{"compound": "C2H3P", "space_group": "Cmc21", "method": "vdW-DF-cx", "electron effective mass m* [m₀]": 1.34}
{"compound": "ZrTiO4", "space_group": "Pmmm", "system": "-1.2% uniaxial strain along [010]", "method": "LDA", "remark": "doubtful", "electron effective mass m* [m₀]": 0.90}
{"compound": "C10H24Cu2N4O8", "space_group": "P-1", "system": "at 1 GPa", "method": "HISS", "remark": "not the ground state; doubtful: the k-points may have missed a band edge, or a crossing of bands", "electron effective mass m* [m₀]": 6.99}
{"compound": "chalcopyrite CuGaTe2", "space_group": "I-42d", "system": "+0.5% uniaxial strain along [110]", "method": "GLLB-SC", "electron effective mass m* [m₀]": 0.07}
{"compound": "Be2Cd3Se4Te", "space_group": "Imm2, no. 44", "method": "PBEsol", "electron effective mass m* [m₀]": 0.12}
{"compound": "Sr2Ba2Se3Te", "space_group": "I4/mmm, no. 139", "system": "at a pressure of 8 GPa", "method": "TM", "electron effective mass m* [m₀]": 0.34}
{"compound": "InS (indium monosulfide)", "space_group": "Pnnm, no. 58", "system": "under +4.5% shear between [010] and [001]", "method": "r2SCAN", "electron effective mass m* [m₀]": 0.37, "observed": "unstrained InS (orthorhombic, Pnnm): electron mass 0.4 m_e"}
{"compound": "SnFeBe4", "space_group": "F-43m, no. 216", "method": "LAK", "remark": "doubtful", "electron effective mass m* [m₀]": 0.20}
{"compound": "B6NP5", "space_group": "Pmm2, no. 25", "system": "(001) biaxial strain, ε_∥ = +3%, ε_⊥ = 0", "method": "r²SCAN+D4", "electron effective mass m* [m₀]": 0.38}
{"compound": "CrAgKO4", "space_group": "I-4, no. 82", "method": "HSE06", "electron effective mass m* [m₀]": 1.48}
{"compound": "Cs2HfBr5I", "space_group": "I4mm", "system": "+2% biaxial strain in the (110) plane", "method": "HSE06", "remark": "doubtful", "electron effective mass m* [m₀]": 1.62}
{"compound": "CdAu2SiSe2Te2", "space_group": "Fmm2, no. 42", "method": "HSE06", "electron effective mass m* [m₀]": 0.05}
{"compound": "C18H14N2S4", "space_group": "P21/c, no. 14", "system": "(100) biaxial strain, ε_∥ = +1%, ε_⊥ = 0", "method": "vdW-DF-C09", "remark": "doubtful", "electron effective mass m* [m₀]": 4.02}
{"compound": "SnLi2GeS4", "space_group": "Cm, no. 8", "system": "(100) biaxial strain, ε = -1.5%", "method": "r2SCAN", "remark": "doubtful", "electron effective mass m* [m₀]": 0.53}
{"compound": "GaLuO3", "space_group": "Imma, no. 74", "method": "r2SCAN", "electron effective mass m* [m₀]": 0.39}
{"compound": "C2BiO3", "space_group": "C2/m, no. 12", "method": "r²SCAN+rVV10", "remark": "doubtful", "electron effective mass m* [m₀]": 2.47}
{"compound": "Lu2Mg2O5", "space_group": "P63/mmc, no. 194", "method": "WC", "electron effective mass m* [m₀]": 0.37}
{"compound": "2H-tungsten ditelluride", "method": "TM", "electron effective mass m* [m₀]": 0.44}
{"compound": "zinc-blende CdS", "space_group": "F-43m", "system": "+2.25% shear strain between [110] and [001]", "method": "r²SCAN+D4", "electron effective mass m* [m₀]": 0.15, "observed": "unstrained CdS (P63mc): electron mass 0.2 m_e (at Γ)"}
{"compound": "CdRb2GeTe4", "space_group": "I-42m, no. 121", "method": "PBEsol", "electron effective mass m* [m₀]": 0.32}
{"compound": "Ga2Bi2BaO7", "space_group": "R32, no. 155", "method": "r2SCAN", "electron effective mass m* [m₀]": 0.91}
{"compound": "Hf2LaNaO6", "space_group": "P4/mmm, no. 123", "method": "r2SCAN", "remark": "doubtful", "electron effective mass m* [m₀]": 1.18}
{"compound": "MoV2O8", "space_group": "Cmm2, no. 35", "system": "+1.5% uniaxial deformation along [100], cell otherwise fixed", "method": "GLLB-SC", "electron effective mass m* [m₀]": 1.10}
{"compound": "LiO2I", "space_group": "Cmcm, no. 63", "method": "r²SCAN+D3(BJ)", "electron effective mass m* [m₀]": 0.60}
{"compound": "Bi3SbO2S4", "space_group": "Cm", "system": "at 6 GPa", "method": "PBEsol", "electron effective mass m* [m₀]": 0.23}
{"compound": "NbLaS4", "space_group": "I41/a, no. 88", "method": "TASK", "remark": "doubtful", "electron effective mass m* [m₀]": 1.46}
{"compound": "NbCs3Se2Te2", "space_group": "Fmm2, no. 42", "method": "TM", "electron effective mass m* [m₀]": 0.95}
{"compound": "RbSbF4", "space_group": "C2, no. 5", "method": "r2SCAN", "electron effective mass m* [m₀]": 1.41}
{"compound": "CH4", "space_group": "I-43m", "system": "at 1 GPa", "method": "rVV10", "electron effective mass m* [m₀]": 0.64}
{"compound": "CdZnGe2P2As2", "space_group": "C2, no. 5", "system": "under +1.5% shear between [010] and [100]", "method": "r2SCAN", "electron effective mass m* [m₀]": 0.07}
{"compound": "SO3 (sulfur trioxide)", "space_group": "Ama2, no. 40", "method": "r²SCAN+D3(BJ)", "electron effective mass m* [m₀]": 0.73}
{"compound": "GeBi6Te10", "space_group": "R-3m, no. 166", "method": "r²SCAN+D3(BJ)", "electron effective mass m* [m₀]": 0.14}